Calculated properties

Compound	Space group	Theory	Result
monoclinic Al<sub>3</sub>VO<sub>6</sub>	Pc	r2SCAN+U	magnetization M 0.00 μ_B/atom
monoclinic Ga<sub>2</sub>BAs<sub>3</sub>	Cc	r²SCAN	volumetric mass density 5.38 g/cc; decomposition energy (negative if stable) 98 meV/atom; cohesive energy 3.66 eV atom⁻¹